Within DFT-r2SCAN, an In atom (neighbours O at 2.03, 2.14, 2.18 and 2.25 Å; nearest metal Zn at 2.96 Å; 1.88 Å from the defect) with the most spin in its sphere at an O vacancy (charge +1; the missing O was bonded to 2 In and 2 Zn; nearest metals In at 1.9 Å, In at 2.2 Å, Zn at 2.4 Å, Zn at 3.1 Å and Zn at 3.6 Å) in underdense amorphous InGaZnO$_4$ of density 5.53 g/cm³ (remark: a learned potential made the glass; this form is never the stable one in HSE06) is found to have a net s spin on the atom (in its PAW sphere) of 0.084 electrons, a net p spin on the atom (in its PAW sphere) of 0.066 electrons and a net d spin on the atom (in its PAW sphere) of 0.007 electrons.